Calculated properties

When the dissociation of adsorbed IrH(CO)3 into adsorbed Ir(CO)3 and H on the Al/Ir-terminated IrAl(110) surface is calculated with harmonic transition-state theory on optB88-vdW//rev-vdW-DF2 (remark: the same calculation in rev-vdW-DF2 missed its lab check on barriers), the base-10 logarithm of the forward reaction rate constant in s⁻¹ at 200 °C is 12.7, the base-10 logarithm of the forward reaction rate constant in s⁻¹ at 300 °C is 12.8, the base-10 logarithm of the forward reaction rate constant in s⁻¹ at 400 °C is 12.9 and the common logarithm of the rate constant of the back reaction in s⁻¹ per site, at 300 °C and unit coverages is 7.8.

When polar o-ZrO2 co-doped on the cation sublattice with Y (6.25%) and Nb (6.25%) (clamped to the polar phase's (001) plane at 0% biaxial strain, in its own lowest orientation, one quasi-random Zr28Y2Nb2O64 cell) is calculated with LDA (remark: not checked against measurements), the shortest lattice parameter of the pseudocubic cell is 5.023 angstrom, the bpc (apc ≤ bpc ≤ cpc) is 5.039 angstrom and the longest pseudocubic lattice parameter is 5.217 angstrom.

We ran HSE06 on a-Al2O3/a-InGaZnO4 interface with a nearby oxygen vacancy (1.5 Å into the amorphous InGaZnO4 from interface 1, at a site bonded to 1 Ga + 2 In) (remark: one site in one model; one charge is only metastable; the glass itself may hold the carrier; a nearby site is lower; a lower state of another sort isn't counted; the carrier is trapped on other atoms nearby; a lower structure may be missing; this method missed its lab check; includes rebonding) and found that its vertical trap level ET − EV(a-InGaZnO4) for charge +1 → +2 is 1.50 eV, its E_relax after vertical transition (+1 → +2) is 1.28 eV and its ΔQ (+2/+1) is 13.1 amu^½ Å.

When a surface Ti atom (bonded to 5 N, and to F of the adsorbate; 0.1 Å below the adsorbate-free surface's top heavy atom) beside reacted hexafluorobutadiene (split into C4F5 (on Ti) and F (on Ti)) on pristine TiN(100) (coverage 0.86 per nm²) is calculated with r²SCAN+rVV10 (remark: other products may be lower), the length of the shortest titanium–nitrogen bond is 2.04 angstrom, the longest Ti–N bond is 2.13 angstrom and the surface–adsorbate Ti–F bond length is 2.32 angstrom.